First-principles data

Calculations on tetragonal HfTiMoCu in P4mm with LDA (remark: doubtful: it includes the strain energy of another functional's geometry) yield an energy of formation of -0.12 eV per atom.
Calculations on tetragonal Al$_{5}$NP$_{4}$ in I-4 with HSE06 yield a computed smallest direct gap of 2.235 eV.
With rev-vdW-DF2, we obtain for Ge3P4 in P31c (remark: doubtful: it includes the strain energy of another functional's geometry) an energy of formation of 0.17 eV per atom.
Calculations on monoclinic La$_{4}$SiSeS$_{2}$ in P2/m with MS-PBEl (remark: doubtful: it includes the strain energy of another functional's geometry) yield an energy of formation of -1.80 eV per atom.
With LDA, we obtain for tetragonal In$_{2}$Se$_{5}$ in I4/m an energy of formation of -0.32 eV per atom.
With EAM (force field), we obtain for tetragonal Pt$_{8}$Cu in I4/mmm a volume of 14.5 Å³ per atom.
Calculations on trigonal VHfMoC$_{3}$ in P-3m1 with PET-OMAD-S (machine-learned potential) yield an energy of formation of -0.47 eV per atom.
With LDA, we obtain for hexagonal BaCuP in P6$_{3}$/mmc a density of states within about 0.2 eV of the Fermi level of 0.226 states/eV per atom.
With PBEsol, we obtain for La2InGaO6 in R-3 a computed band gap of 3.33 eV.
With HSE06, we obtain for rhombohedral Li$_{4}$CaN$_{2}$ in R-3m a density of states within about 0.2 eV of the Fermi level of 0.189 states/eV per atom.
Calculations on rhombohedral Ga$_{3}$AlBP$_{5}$ in R3m (uniaxial [11-20] strain of -2.25%) with PBEsol yield a volume of 18.2 Å³ per atom.
Calculations on Cs2MgC2O6 in R-3m with PBEsol (remark: doubtful: it relaxed to a cell whose proportions differ from the given one's by over 8%) yield a lowest optical phonon at the zone centre (negative if imaginary) of 52.08 cm⁻¹.
Calculations on Ag2Al2STeSe2 in C2 (+1% biaxial strain in the (001) plane, other dimensions held) with PBEsol (remark: doubtful) yield a static permittivity of 10.0.
With PET-MAD-S 1.6 (machine-learned potential), we obtain for monoclinic RbInSe in P2$_{1}$/m a volume of 33.7 Å³ per atom.
With Stillinger-Weber (force field), we obtain for Cd5STe4 in I-4 (+1.12% shear strain between [001] and [110]) (remark: without LO-TO splitting) a top optical phonon of 335 cm⁻¹.
With SCAN, we obtain for tetragonal NaAgGa$_{2}$Te$_{4}$ in I-4 (remark: doubtful: the cell and its end members may not have kept one structure) an energy of mixing from AgGaTe2 and NaGaTe2 in the I-42d structure of 24.01 meV/atom.